First-principles data

1. rhombohedral HfMoC2(10-14) surface [R-3m]: r2SCAN meta-GGA E_vac − EF 3.63 eV
2. hexagonal TiIrZn(10-10) surface [P6_3/mmc]: r2SCAN meta-GGA E_vac − EF 3.11 eV
3. orthorhombic YNiGa(101) surface [Pnma], spin-restricted: r2SCAN+rVV10 E_vac − EF 3.07 eV
4. monoclinic Fe5Al4Si(10-2) surface [C2/m]: r2SCAN meta-GGA E_vac − EF 4.66 eV
5. hcp hafnium(10-13) surface [P6_3/mmc]: r2SCAN+rVV10 E_vac − EF 3.57 eV; vs expt.: Hf (P63/mmc): work function 3.53 eV (thermal work function, thermionic)
6. orthorhombic NiPd2Te2(010) surface [Ibam], spin-restricted: r2SCAN meta-GGA E_vac − EF 4.64 eV
7. CaPt4Ga2 [P42/mnm], (111) surface: GGA-PBEsol E_vac − EF 4.00 eV
8. orthorhombic Ta2MoC3(130) surface [Immm]: r2SCAN meta-GGA E_vac − EF 3.92 eV
9. cubic thorium dodecaboride (ThB12) [Fm-3m], (110) surface: r2SCAN meta-GGA E_vac − EF 3.48 eV
10. trigonal Ti3Cu4Al2(01-12) surface [P-3m1]: r2SCAN meta-GGA E_vac − EF 4.17 eV
11. monoclinic Rh2InTe(011) surface [P2_1/c]: r2SCAN meta-GGA E_vac − EF 4.47 eV
12. ε-Hf3N2(01-18) surface: r2SCAN meta-GGA E_vac − EF 2.75 eV
13. ZrGa3 [I4/mmm], (101) surface: r2SCAN meta-GGA E_vac − EF 4.47 eV
14. Ni2Be [I4/mmm], (001) surface: r2SCAN meta-GGA E_vac − EF 4.84 eV
15. U2GaAl3 [R-3m], (10-17) surface: r2SCAN meta-GGA E_vac − EF 3.49 eV
16. Rh2Pt5 [C2/m], (31-1) surface: r2SCAN meta-GGA E_vac − EF 5.50 eV